Computed values

Calculations on a Va_{Sn}⁰ center in Sr2InSn (Fm-3m, no. 225) (pure-element reservoirs, 32-atom supercell) with r²SCAN (remark: doubtful) yield a defect formation energy of 1.55 eV.
Calculations on the (110) surface of Ti8C3N2 (C2/m) (15.4 Å film) with HSE yield a work function of 3.21 eV.